* borosilicate glass (4 B : 15 Si) with a single Mo interstitial, charge +1, mean over cells: r2SCAN+rVV10 on r2SCAN geometries (remark: not checked against measurements; the glass is a bond-switching model) migration barrier over 10 Å from the lowest-energy site 0.63 eV
* interstitial Li in low-density vitreous SiO₂, charge +1, mean over cells: HSE06 on r2SCAN geometries (remark: not checked against measurements; the glass is a bond-switching model) migration barrier over 10 Å from the lowest-energy site 0.64 eV